Computed values

Task: estimate the BLYP result for TaRuSi (Cmcm, #63) (in the TaCoSi lattice).
Answer: calculated energy gap 0.00 eV
Experiment gives unstrained TaRuSi (oI36, Ima2) a band gap of 0 eV (a metal, no gap).

Task: estimate the DFT (r2SCAN) result for Sc₂PdAu (Fm3̄m, #225).
Answer: calculated energy gap 0.00 eV

Task: estimate the hybrid DFT (HSE06) result for Tl2CdGeS4 (I-42m).
Answer: calculated direct band gap 1.643 eV and reciprocal of the direction-averaged inverse hole effective mass 0.796 m_0

Q: What does PET-OMat-S (machine-learned potential) give for Y₄PSb₃ (Cmmm, #65) (remark: without LO-TO splitting)?
A: The top zone-centre optical mode is 221 cm^-1.

Task: estimate the DFT (PBEsol) result for MgMnPt₂ (Pmmm, #47) (+0.75% axial strain in the [110] direction).
Answer: V/N 14.8 Å^3/atom

Task: estimate the PET-MAD-S 1.6 (machine-learned potential) result for CaMo₂O₅ (P2₁/m, #11).
Answer: V/N 13.0 Å^3/atom

Task: estimate the DFT (LDA) result for HfPtZn (P21/m).
Answer: DOS within ~0.4 eV of E_F 0.454 states/eV per atom

Q: What does r2SCAN+D3(BJ) give for Na2ZrBr6 (Fm-3m) (remark: doubtful)?
A: The electron effective mass m* is 1.28 m_0.

Task: estimate the SevenNet-l3i5 (machine-learned potential) result for InGa₃SbAs₃ (Amm2, #38) (pressurized to 1 GPa).
Answer: V/N 26.1 Å^3/atom

Q: What does DFT (LDA) give for Ni₃In₂Ge (P6/mmm, #191) (in the Ni₃In₂Sn lattice)?
A: The DOS within ~0.2 eV of E_F is 0.656 states/eV per atom and the maximum local spin moment is 0.000 μB.

Q: What does CHGNet 0.3.0 (machine-learned potential) give for Tl₃In₂Cl₂Br₃ (Cm, #8) (under biaxial strain of +2.4% in the (001) plane)?
A: The V/N is 36.3 Å^3/atom.

Task: estimate the DFT (PBEsol) result for GeHfO3 (P21/m) (remark: doubtful).
Answer: reciprocal of the direction-averaged inverse hole effective mass 1.442 m_0

Task: estimate the DFT (r2SCAN) result for Pb5SnS4Se2 (P-3m1) (+2.4% biaxial strain in the (11-20) plane, other dimensions held) (remark: without LO-TO splitting).
Answer: top zone-centre optical mode 217 cm^-1

Task: estimate the DFT (r2SCAN) result for Y₂AlInO₆ (Cm, #8) (under biaxial strain of -3% in the (100) plane).
Answer: E_strained − E_unstrained 21.23 meV/atom and average in-plane stress (tensile positive) -9.110 GPa

Task: estimate the HSE12s result for MgRhCuGa (F4̄3m, #216) (in the MgRhPdGa lattice).
Answer: calculated energy gap 0.00 eV

Q: What does revPBE0 give for Y₃Sc₂AlN₆ (P3m1, #156)?
A: The calculated direct band gap is 2.498 eV.

Task: estimate the hybrid DFT (HSE06) result for TaGaAl₂ (I4/mmm, #139).
Answer: V/N 15.7 Å^3/atom

Q: What does PBEsol+U give for BiFeB₂O₆ (R3̄, #148) (in the YFeB₂O₆ lattice)?
A: The calculated energy gap is 1.76 eV.

Q: What does DFT (PBEsol) give for V₂Ni (Fmmm, #69) (+2% equibiaxial strain in (010), other strain components zero)?
A: The frequency of the lowest Γ-point optical mode (negative values denote imaginary frequencies) is 135.3 cm^-1.

Task: estimate the rVV10 result for Mg2Cl3Br (Pmm2).
Answer: V/N 27.0 Å^3/atom

Q: What does DFT (PBEsol) give for Ba₃SrMg₂S₆ (Cm, #8)?
A: The V/N is 26.4 Å^3/atom.

Q: What does LAK give for AlB4N3P2 (R3m) (remark: doubtful: it includes the strain energy of another functional's geometry)?
A: The E_f is -0.57 eV per atom.

Task: estimate the TM result for Pd₂Tl₃ (P3̄m1, #164) (under biaxial strain of -0.8% in the (101̄0) plane).
Answer: calculated energy gap 0.00 eV

Task: estimate the DFT (PBEsol) result for Zn2GaPN4 (I-4).
Answer: elastic stiffness c13 156.4 GPa, elastic stiffness c33 276.4 GPa, elastic stiffness c44 147.2 GPa, Voigt-Reuss-Hill Poisson ratio ν_VRH 0.273, polycrystalline longitudinal sound velocity 7.693 km/s and S-wave velocity of the polycrystalline material 4.299 km/s